Computed values

r2SCAN+rVV10 run on C20 F8 I2 O2 (#14) finished: C 2p electron count per atom (filled states) = 2.3, mean energy of the filled carbon 2p states measured from the valence band edge = -5.57 eV, O 2p electron count per atom (filled states) = 4.5, mean energy of the filled oxygen 2p states measured from the valence band edge = -3.69 eV, I 5p electron count per atom (filled states) = 4.8, mean energy of the filled iodine 5p states measured from the valence band edge = -1.35 eV
r2SCAN+U run on Ba4 Cr1 Nb3 O12 (#229) finished: Ba 5p electron count per atom (filled states) = 5.9, occupied Ba 5p band center relative to the Fermi level = -13.51 eV, Cr 3d electron count per atom (filled states) = 4.1, occupied Cr 3d band center relative to the Fermi level = -4.32 eV, Nb 4d electron count per atom (filled states) = 2.8, occupied Nb 4d band center relative to the Fermi level = -5.65 eV
r2SCAN+rVV10 run on C12H20F2GeN2O2 (C2/c) finished: N 2p electron count per atom (filled states) = 3.2, mean energy of the filled nitrogen 2p states measured from the valence band edge = -4.45 eV, H 1s electron count per atom (filled states) = 0.7, mean energy of the filled hydrogen 1s states measured from the valence band edge = -4.53 eV, Ge 4s electron count per atom (filled states) = 0.9, mean energy of the filled germanium 4s states measured from the valence band edge = -7.31 eV
r2SCAN+rVV10 run on Br5 Na1 Sr1 Tl2 (#36) finished: Tl 6s electron count per atom (filled states) = 2.0, mean energy of the filled thallium 6s states measured from the valence band edge = -3.47 eV, Tl 6p electron count per atom (filled states) = 0.8, Br 4p electron count per atom (filled states) = 5.6, mean energy of the filled bromine 4p states measured from the valence band edge = -1.60 eV
r²SCAN run on Sc7Rh2Te2 (Imm2) finished: Te 5p electron count per atom (filled states) = 4.6, occupied Te 5p band center relative to the Fermi level = -4.24 eV
r²SCAN run on ilmenite cadmium titanium oxide (#148) finished: Cd 4d electron count per atom (filled states) = 9.9, mean energy of the filled cadmium 4d states measured from the valence band edge = -6.21 eV, Ti 3d electron count per atom (filled states) = 2.0, mean energy of the filled titanium 3d states measured from the valence band edge = -2.68 eV, O 2p electron count per atom (filled states) = 5.0, mean energy of the filled oxygen 2p states measured from the valence band edge = -1.98 eV
r²SCAN run on As1 Ca1 Ge1 Ru2 (#107) finished: Ru 4d electron count per atom (filled states) = 7.6, occupied Ru 4d band center relative to the Fermi level = -2.29 eV, Ge 4s electron count per atom (filled states) = 1.4, occupied Ge 4s band center relative to the Fermi level = -9.08 eV, Ge 4p electron count per atom (filled states) = 2.9, occupied Ge 4p band center relative to the Fermi level = -3.53 eV
r2SCAN+rVV10 run on Ac2 Pu1 Rb3 Se6 (#12) finished: Rb 4p electron count per atom (filled states) = 6.0, mean energy of the filled rubidium 4p states measured from the valence band edge = -11.06 eV, Ac 6d electron count per atom (filled states) = 1.8, Ac 5f electron count per atom (filled states) = 0.4, mean energy of the filled actinium 5f states measured from the valence band edge = -2.51 eV, Pu 6d electron count per atom (filled states) = 2.0